Simulation summary

CuHg2GaTe4 (space group I-42m, no. 121) was studied in r2SCAN+rVV10, where its phonon band centre equals 107 cm-1, its Debye temperature from the mean lattice vibrational frequency equals 205 K, its widest phononic band gap equals 16 cm-1, its zero-point energy equals 19.9 meV atom⁻¹ and its constant-volume specific heat (Cv, 298 K) equals 0.186 kJ/(kg K).

Within DFT-r2SCAN, Ca2MnN3 (space group P-1, no. 2) is found to have an rms displacement of N along the a axis at 298 K of 0.103 angstrom, a square root of the b-axis mean-square displacement of N at 298 K of 0.089 angstrom and a root mean square atomic displacement (N, ∥ c, 298 K) of 0.084 angstrom.